r²SCAN+rVV10 run on a-InGaZnO₄ (6.9 OH/nm²), C atom (in C2H6Ga; bonded to 3 H and Ga; one of 2 alike) of reacted GaMe3 (split into C2H6Ga (on O) and CH3 (on Ga)), coverage 0.86 per nm² (remark: one small patch, and a learned potential made the glass; the surface is metastable, as it has a lower form; other products may be lower) finished: bond length C-H = 1.09 Å, bond length C-Ga = 1.96 Å, height above the adsorbate-free surface's top heavy atom = 2.5 Å
r²SCAN+rVV10 run on cluster of 4 Ni atoms on the bare MgO(100) surface, unreacted with the surface (remark: this method missed its lab check) finished: energy of the heaped or upright form less the flat-lying form = -0.41 eV